First-principles data

[vdW-DF-cx] ZnHg2Cd5S8 (space group P1, no. 1), neutral Cd interstitial (Cd_i), 32-atom supercell, referenced to the pure elements (remark: doubtful: it includes the strain energy of another functional's geometry): formation energy E_f = 0.91 eV
[LDA] ReWSe4, 2D sheet (remark: doubtful: it includes the strain energy of another functional's geometry): E_f = -0.31 eV atom⁻¹
[r2SCAN] AuWTa2 (space group Ama2, no. 40): mean atomic volume = 17.1 Å³/atom
[HSE06] Sn4SiGe5 (space group Cm), Sb substituting for Sn (site 2 of 4), 1 in 12: D(E) averaged from about 0.4 eV below to about 0.4 eV above EF = 0.156 states/eV per atom
[PBEsol] Pd3Ni3Pt2Ge4Si4 (space group I4mm, no. 107): D(E) averaged from about 0.4 eV below to about 0.4 eV above EF = 0.295 states/eV per atom, ΔE_mix vs. Pmm2 PtNi3Ge2Si2 and Pmm2 PtPd3Ge2Si2 = 17.02 meV per atom
[HSE06] GaAg2BS4(1 0 0) (space group I-4, no. 82), d_slab = 11.0 Å: electron affinity χ = 4.19 eV
[PBEsol] alpha-PbO2-type germanium oxide, Pd atom occupying a Ge lattice site (PdGe), 1 in every 8 substituted: ΔE_sub = 4.07 eV
[rev-vdW-DF2] PdSn4 (space group P4/nbm), (101) surface, 8.5 Å film (remark: doubtful: it includes the strain energy of another functional's geometry): surface energy per unit area = 0.62 J/m²